At the r2SCAN+rVV10 level, a shorted metal-ferroelectric-metal structure of Pca2_1 Hf$_{0.5}$Zr$_{0.5}$O$_{2}$(001) with O-terminated RuO$_{2}$(100) as top and bottom electrodes (4 cation planes thick, ordered alloy, rutile RuO2 strained to fit the film, abrupt single-domain model, polarization counted from cubic fluorite, polarity named as it started, planes counted from the interface that the polarization points away from) (remark: not checked against measurements; the film distorted out of its phase) shows a cation ⟨q$_{Bader}$⟩ in cation layer 1 of 2.64 e, a cation ⟨q$_{Bader}$⟩ in cation layer 2 of 2.67 e, a cation ⟨q$_{Bader}$⟩ in cation layer 3 of 2.67 e and a cation ⟨q$_{Bader}$⟩ in cation layer 4 of 2.64 e.
According to r2SCAN+rVV10, one Ir adatom on freestanding perfect 1H-MoS$_{2}$ monolayer with the in-plane lattice expanded by 4% biaxially (at the global minimum of the potential energy surface) has a magnitude of z relative to the sheet midplane of 1.34 angstrom, a QTAIM charge of Ir of -0.07 e, a Hirshfeld-partitioned spin magnetization on Ir of 0.23 Bohr magnetons, a total spin moment M$_{tot}$ of 1 Bohr magnetons, a shortest Ir–Mo interatomic distance of 2.22 angstrom and a shortest Ir–S interatomic distance of 2.26 angstrom.
At the rev-vdW-DF2 level, an ordered monolayer of the thiol C6H5F9S (R-SH → RS* + H*, R = 1H,1H,2H,2H-perfluorohexyl, H* on a surface anion) on bare monoclinic HfO2(-111) (remark: this kind of calculation missed its lab check; at one density or more, protons moved, so the layer isn't quite the equation's product) shows a coverage Γ with the lowest energy per adsorbed molecule (2.29 or 3.44) of 2.29 molecules/nm².
At the r²SCAN level, an O atom (bonded to 4 In at 2.08 to 2.18 Å) in amorphous In$_{2}$O$_{3}$ (quenched, defect-free, sample ID 1) (remark: such values missed their lab check; a learned potential made the glass) shows a ¹⁷O quadrupolar coupling constant C_Q of -2.05 MHz and a quadrupole asymmetry parameter η of 0.55.
According to r2SCAN+rVV10, RuAl(110) + 4.0 F/nm² (adsorbed on the bare surface) (lateral cell area of 1.00 nm²) (remark: a rebuilt layer, which a real surface needn't reach; r2SCAN+rVV10's magnetism here may be an artefact) has a ⟨q$_{Bader}$⟩ before modification, surface Al sites taking up 1 added F of 1.72 e, a mean net atomic charge (Bader) after modification, surface Al with 1 added F neighbors of 1.91 e, an average backbond length to Ru before the modification for surface Al bound to 1 of the added F (intact backbonds only) of 2.573 angstrom and a mean d(Al–Ru) of intact back bonds, post-modification, surface Al with 1 added F of 2.581 angstrom.
At the ωB97X-D3(BJ) level, the homogeneous gas-phase silylation step B(CH$_{3}$)$_{3}$ + SiH$_{4}$ → CH$_{3}$B(CH$_{3}$)SiH$_{3}$ + CH$_{4}$ shows a ΔS of reaction at 1 bar and 298 K of 5.9 J/(mol K) and a zero-point energy difference (products minus reactants) of 3.9 kJ mol⁻¹.
According to r2SCAN+rVV10, the reaction B-N + NH3 → B-NH2 + H-N of one molecule with one B-N bond in sp²-bonded a-BN (at the transition state for one representative 1.47 Å B–N bond, attacked B coordinated by 3 N, leaving N by 3 B at 110° and 122° to that bond) (remark: the glass is a bond-switching model; the attacked bond doesn't fully break) has a partial-Hessian imaginary frequency (remaining host atoms fixed) of 1452 1/cm, a separation between the B under attack and the departing N of 1.65 angstrom, an internuclear distance r between the attacked boron and the nitrogen of the attacking molecule of 1.64 angstrom, a distance between the attacking molecule's nitrogen and the transferring hydrogen of 1.38 angstrom and a separation between the departing nitrogen and the hydrogen being transferred of 1.26 angstrom.
At the r2SCAN+rVV10 level, the reaction F* + SiMe3(NMe2) → NMe2* + SiMe3F (SiMe3(NMe2) = (dimethylamino)trimethylsilane) on amorphous SiO$_{2}$ with 4.1 × 10¹⁴ F atoms/cm² (lateral cell area: 1.45 nm²) (remark: one patch of a glass that a learned potential made; the slab has a lower form) shows a q$_{Bader}$ of the reacting F atom at the transition state of -0.90 e and a q$_{Bader}$ of the reacting N atom at the transition state of -1.52 e.